We ran transition-state theory on r²SCAN+rVV10 on the reaction HfCp2Me2 → Hf(C5H5)2Me* + Me* (HfCp2Me2 = bis(cyclopentadienyl)dimethylhafnium) on clean (100) surface of TiN (10 Pa gas pressure, 1.16 nm² cell) (remark: this method missed its lab check on sticking probabilities) and found that its log10 of the prefactor of the reaction from the adsorbed state in s⁻¹ (250 °C) is 12.6 and its log10 of the rate constant of the reaction from the adsorbed state in s⁻¹ (250 °C) is 3.0.

When substitutional hydrogen on an oxygen site, H_O, in amorphous indium gallium zinc oxide (In:Ga:Zn = 2:1:2) (averaged across sites) is calculated with hybrid DFT (HSE06) (remark: a learned potential made the glass; not checked against measurements), the lowest single-hop barrier (charge +1, H moves among the metals) is 1.75 eV.